First-principles data

Q: What does GGA-PBEsol give for intermetallic Sc2Ti2Ir3 in No. 166?
A: The formation energy per atom is -0.84 eV per atom.

Task: estimate the B3LYP result for BaMgAsO4F in No. 15.
Answer: calculated energy gap 6.16 eV

Task: estimate the r2SCAN meta-GGA result for Mg2SnSiN4 in No. 121 (at 1.5 gigapascals).
Answer: average electron effective mass 0.26 m0

Q: What does GGA-PBEsol give for Fe5CoNi in R3m (remark: doubtful)?
A: The volume is 10.1 Å³ per atom.